Computed values

The (010) surface plane of BaTh2Pt3 in Cmcm was studied in PBE, where its specific surface energy equals 0.19 J/m^2. The (10-17) surface plane of KZrSe2 in R-3m was studied in PBE, where its specific surface energy equals 0.27 J/m^2. The (001) surface of Pa2C2BrCl in P4mm was studied in r2SCAN, where its specific surface energy equals 0.09 J/m^2. Within r2SCAN, the (001) surface plane of LaMgSi in Pnma is found to have a specific surface energy of 0.95 J/m^2. The (001) surface plane of Sr3Pd2As2 in Imm2 was studied in r2SCAN, where its specific surface energy equals 0.42 J/m^2. The (100) surface plane of LaAc3 in Pm-3m was studied in PBE, where its specific surface energy equals 0.64 J/m^2. The (103) surface plane of Li2Ca2Ta3O10 in I4/mmm was studied in r2SCAN, where its specific surface energy equals 0.97 J/m^2. The (211) surface plane of MgCu2-type BaRh2 was studied in PBE, where its specific surface energy equals 0.86 J/m^2. The (011) surface plane of BaY2MgO5 in Immm was studied in r2SCAN, where its specific surface energy equals 1.20 J/m^2. The (211) surface plane of osmium monosilicide in Pm-3m was studied in PBE, where its specific surface energy equals 2.06 J/m^2. Within r2SCAN, the (110) surface of CaPtZnSi2 in I4mm is found to have a specific surface energy of 1.00 J/m^2. The (001) surface of Mg2Cu in Fddd was studied in r2SCAN, where its specific surface energy equals 1.08 J/m^2.